We ran HSE on Ta substituting for Hf in HfFe4Pt [F-43m] (1 in 4) and found that its density of states within about 0.4 eV of the Fermi level is 0.516 states/eV per atom, its spin polarisation near the Fermi level is -30.31 %, its net spin moment of the cell is 41.74 μB and its largest spin moment on one atom is 2.889 μB.